Simulation summary

Sb substituting for Si near the interface of SiO$_{2}$ on Si$_{3}$N$_{4}$, 1.3 Å into the amorphous SiO2 from interface 2, at a site bonded to 1 N + 3 O, Fermi level at the VBM of amorphous Si3N4, against rhombohedral Sb and Si | HISS (remark: one site in one model; not checked against measurements) | E^f (q = +1) 4.98 eV | E^f (q = 0) 5.72 eV | E^f (q = -1) 7.23 eV
Ir(cyclo[CCH$_{2}$CH$_{2}$CHCHCH$_{2}$CH$_{2}$CH])Cp on the Ir(100) surface | optB88-vdW//rev-vdW-DF2 (remark: the same calculation in rev-vdW-DF2 missed its lab check; an adsorbate's ring lies on the surface, and has nearly left its metal) | ΔE$_{f}$ (vs. Ir(s), CH$_{4}$(g), H$_{2}$(g)) 10.02 eV
OH adsorbed on Mo(110) precovered with 1.1 PhMe per nm², 1.75 nm² cell | rev-vdW-DF2 (remark: this method missed its lab check on clean surfaces) | ΔE$_{form}$ (ref. H$_{2}$O(g) and H$_{2}$(g)) -1.36 eV
adsorbed SiHCl$_{2}$ on the Si-terminated (111) surface of C54-phase TiSi$_{2}$ at a C$_{6}$H$_{6}$ precoverage of 1.7 nm⁻², 1.82 nm² cell | optB88-vdW//rev-vdW-DF2 (remark: the same calculation in rev-vdW-DF2 missed its lab check on clean surfaces) | formation energy taking HCl(g), SiH$_{4}$(g) and H$_{2}$(g) as reference states -2.65 eV
interstitial O in amorphous In-Ga-Zn oxide (In:Ga:Zn = 5:1:6), at a site where it rests at charge 0 as a peroxide ion, with O bonded to Zn at 1.97 Å, Zn at 1.99 Å, and O bonded to In at 2.15 Å, In at 2.24 Å, Fermi level at the conduction band minimum, against ½O2 | HSE06 (remark: a learned potential made the glass; not checked against measurements, and a related check on crystals missed; one site in one model; includes a lasting rearrangement of the glass) | defect formation energy E^f[X^q] for q = -2 -0.33 eV
SiH$_{2}$I* on Si-terminated tetragonal MoSi$_{2}$(112) with Cl* preadsorbed at 8.1 nm⁻², 1.24 nm² cell | optB88-vdW//rev-vdW-DF2 (remark: the same calculation in rev-vdW-DF2 missed its lab check on clean surfaces; the surface itself rearranges; the layer rearranges into a lower form than its reference; the layer has a lower arrangement that the search missed; may include a further rebuilding of the surface) | formation energy taking SiH$_{4}$(g), HI(g) and H$_{2}$(g) as reference states -0.39 eV | ΔΔE_ads vs. clean surface (positive = weaker binding) 1.39 eV
Al(Me-amd)(CH$_{3}$) adsorbed on Ni$_{2}$Al$_{3}$(10$\bar{1}$1) with Al termination, Me-amd: N,N'-dimethylacetamidinate | RPBE//rev-vdW-DF2 (remark: the same calculation in rev-vdW-DF2 missed its lab check) | formation energy taking Al(s), CH$_{4}$(g), NH$_{3}$(g) and H$_{2}$(g) as the reference states 4.19 eV
SiHCl$_{2}$ adsorbate on the NiSi(111) slab with mixed Ni–Si termination and a pre-existing adlayer of 2.6 PF$_{3}$ units per nm², 1.16 nm² cell | rev-vdW-DF2 (remark: this method missed its lab check on clean surfaces) | formation energy taking HCl(g), SiH$_{4}$(g) and H$_{2}$(g) as reference states -2.51 eV | ΔΔE_ads vs. clean surface (positive = weaker binding) 0.15 eV
Rh(CO) adsorbed on Rh(100) | optB88-vdW//rev-vdW-DF2 (remark: the same calculation in rev-vdW-DF2 missed its lab check) | formation energy taking Rh(s), CH$_{4}$(g), H$_{2}$O(g) and H$_{2}$(g) as the reference states 1.49 eV
interstitial F in amorphous Ga-Zn oxide (Ga:Zn = 1:2), at a site where it rests at charge -1 as a fluoride ion, with F bonded to Ga at 1.96 Å, Zn at 2.05 Å, Zn at 2.42 Å, Fermi level at the conduction band minimum, against ½F2 | r²SCAN (remark: a learned potential made the glass; not checked against measurements; one site in one model) | defect formation energy E^f[X^q] for q = -1 -3.19 eV
V_Ga near the SiO$_{2}$/(1$\bar{1}$00)-oriented GaN interface, 1.5 Å into the GaN from interface 2, at a site bonded to 4 N, Fermi level at the VBM of GaN, against α-Ga | r²SCAN (remark: one site in one model; not checked against measurements) | E^f (q = 0) 7.25 eV | E^f (q = -1) 8.08 eV | E^f (q = -2) 9.37 eV
TaH(NH2)Cp2 adsorbed on N-terminated ε-TaN(10-11) | rev-vdW-DF2 (remark: this method missed its lab check; an adsorbate's ring lies on the surface, and has nearly left its metal) | formation energy taking Ta(s), CH$_{4}$(g), NH$_{3}$(g) and H$_{2}$(g) as the reference states 6.64 eV
CF on O-precovered Ru(0001) (3.9 O/nm²), 1.02 nm² cell | optB88-vdW//rev-vdW-DF2 (remark: the same calculation in rev-vdW-DF2 missed its lab check on clean surfaces) | formation energy taking CH$_{4}$(g), HF(g) and H$_{2}$(g) as reference states 1.67 eV | ΔΔE_ads vs. clean surface (positive = weaker binding) 0.61 eV
Al(C$_{2}$H$_{5}$) adsorbed on the Al/Ru termination of RuAl(110) | rev-vdW-DF2 (remark: this method missed its lab check) | ΔE$_{f}$ (vs. Al(s), CH$_{4}$(g), H$_{2}$(g)) -0.21 eV
an O vacancy near the interface of SiO2 on Si0.75Ge0.25(110) strained to Si, 5.1 Å into the amorphous SiO2 from interface 1, at a site bonded to 2 Si, Fermi level at the VBM of Si0.75Ge0.25, against O2 molecules | HISS (remark: one site in one model; the carrier is trapped on other atoms nearby; its rebonding leaves an atom further out short of a bond; the defect moves or rebonds away from this site; not checked against measurements) | E^f (q = +1) 6.96 eV
interstitial O in amorphous Ga-Zn oxide (Ga:Zn = 1:1), at a site where it rests at charge 0 as a peroxide ion, with O bonded to Zn at 1.96 Å, Zn at 2.07 Å, and O bonded to Zn at 2.03 Å, Zn at 2.16 Å, Zn at 2.19 Å, Zn at 2.42 Å, Fermi level at the conduction band minimum, against ½O2 | HSE06 (remark: a learned potential made the glass; not checked against measurements, and a related check on crystals missed; one site in one model; may include the glass's own relaxation) | defect formation energy E^f[X^q] for q = 0 0.89 eV | defect formation energy E^f[X^q] for q = -2 -2.30 eV
an O vacancy near the interface of monoclinic ZrO2(001) on amorphous SiO2, 2.6 Å into the monoclinic ZrO2 from interface 2, at a site bonded to 4 Zr, Fermi level at the VBM of monoclinic ZrO2, against O2 molecules | HISS (remark: one site in one model; not checked against measurements) | E^f (q = +2) -2.39 eV | E^f (q = +1) 1.99 eV | E^f (q = 0) 6.57 eV
V_O near the orthorhombic HfO$_{2}$(100)/amorphous SiO$_{2}$ interface, 5.8 Å into the orthorhombic HfO2 from interface 1, at a site bonded to 3 Hf, Fermi level at the VBM of orthorhombic HfO2, against O2 molecules | r²SCAN (remark: one site in one model; not checked against measurements) | E^f (q = +2) 0.65 eV | E^f (q = +1) 3.52 eV | E^f (q = 0) 6.88 eV | E^f (q = -1) 11.33 eV | E^f (q = -2) 15.85 eV
fluorine incorporated in place of oxygen in an amorphous In-Ga-O network (In-to-Ga ratio of 1 to 1), at an O site originally bonded to Ga at 1.84 Å, Ga at 1.84 Å, In at 2.18 Å, Fermi level at the conduction band minimum, against ½F2 and ½O2 | HSE06 (relaxed in HSE06) (remark: a learned potential made the glass; not checked against measurements; one site in one model; includes a lasting rearrangement of the glass) | defect formation energy E^f[X^q] for q = +1 -0.35 eV
near-interface H interstitial in the o-Hf$_{0.5}$Zr$_{0.5}$O$_{2}$(100)/a-SiO$_{2}$ stack, 6.2 Å into the orthorhombic Hf0.5Zr0.5O2 from interface 2, bonded to 1 O at charge +1, bonded to 1 Hf + 1 Zr at charge -1, Fermi level at the VBM of orthorhombic Hf0.5Zr0.5O2, against H2 molecules | HISS (remark: one site in one model; its depth differs with its charge; not checked against measurements) | E^f (q = +1) -3.39 eV
one added water molecule (whole or as two hydroxyls) in amorphous Ga2O3, at a site beside a void where it rests at charge 0 as two hydroxyls, with O bonded to Ga at 1.89 Å, Ga at 2.10 Å, and O bonded to Ga at 1.87 Å, Ga at 1.90 Å, Fermi level at the conduction band minimum, against water vapour | DD-PBE0 (remark: a learned potential made the glass; not checked against measurements, and a related check on crystals missed; without dispersion; one site in one model; includes a lasting rearrangement of the glass) | defect formation energy E^f[X^q] for q = 0 -0.89 eV
an Al vacancy near the interface of Al2O3 on Al0.25Ga0.75N(0001), 0.8 Å into the Al0.25Ga0.75N from interface 1, the Ga face, (0001), of Al0.25Ga0.75N against Al2O3, at a site bonded to 3 N + 1 O, Fermi level at the VBM of Al0.25Ga0.75N, against fcc Al | HSE06 (remark: one site in one model; a broken-symmetry spin state; a hybrid's energy for a metal is a doubtful reference; not checked against measurements) | E^f (q = 0) 9.53 eV
Al(N(CH3)2)2 adsorbed on Al-terminated θ-CuAl2(001) precovered with 13.7 O per nm², 1.46 nm² cell | r²SCAN+rVV10//rev-vdW-DF2 (remark: the same calculation in rev-vdW-DF2 missed its lab check on clean surfaces; the surface itself rearranges; the layer rearranges into a lower form than its reference; may include a further rebuilding of the surface) | formation energy taking Al(s), CH$_{4}$(g), NH$_{3}$(g) and H$_{2}$(g) as the reference states 0.66 eV | ΔΔE_ads vs. clean surface (positive = weaker binding) -1.31 eV
H interstitial near the amorphous Al$_{2}$O$_{3}$/monolayer MoS$_{2}$ interface, 0.1 Å into the monolayer MoS2 from interface 2, bonded to 1 O at charge +1, bonded to 1 Al at charge -1, Fermi level at the VBM of monolayer MoS2, against H2 molecules | r²SCAN+rVV10 (remark: one site in one model; not checked against measurements) | E^f (q = -1) 3.12 eV